Computed values

tetragonal AgCa2Y (space group P4mm) by optB88-vdW (remark: doubtful: it includes the strain energy of another functional's geometry) → ΔEf -0.13 eV/atom
ScZrNi2 (space group Fm-3m) by r2SCAN+rVV10 (remark: doubtful: it includes the strain energy of another functional's geometry) → ΔEf -0.42 eV/atom
orthorhombic ordered Sr0.375Ca0.625 (space group Cmmm) by DFT-HSE06 → ΔEf 0.01 eV/atom
CaTi2In2Ga2 (space group Imm2) by DFT (LDA) → ΔEf -0.39 eV/atom
Ti2VC2 (space group C2/m) by DFT-PBEsol → ΔEf -0.73 eV/atom
hexagonal SiTaZr (space group P-62m) by DFT-HSE06 → ΔEf -0.74 eV/atom
tetragonal F3Li2Rb (space group I4/mmm) by DFT-r2SCAN → ΔEf -3.10 eV/atom
orthorhombic AlGa2Pt3Zr3 (space group Amm2) by optB88-vdW (remark: doubtful: it includes the strain energy of another functional's geometry) → ΔEf -1.01 eV/atom